Calculated properties

Q: What does PBEsol ΔSCF on r2SCAN geometries give for an O atom (bonded to 3 Hf at 2.02 to 2.17 Å; 4.4 Å into the monoclinic HfO2(010) from the electrode's outer plane) in a stack of monoclinic HfO2(010) between Mo(110) electrodes (remark: atoms' shifts narrowly missed their lab check; one small model of the interface; the shift's zero is unsure by a few tenths of an eV)?
A: The ΔBE(O 1s) vs. the mean in monoclinic HfO2(010) at 3–5.5 Å from the metal is -0.35 eV, the O 1s initial-state shift with respect to the average binding energy in monoclinic HfO2(010) at 3–5.5 Å from the metal is -0.38 eV and the final-state (screening) contribution to the O 1s binding energy shift with respect to the average in monoclinic HfO2(010) at 3–5.5 Å from the metal is 0.03 eV.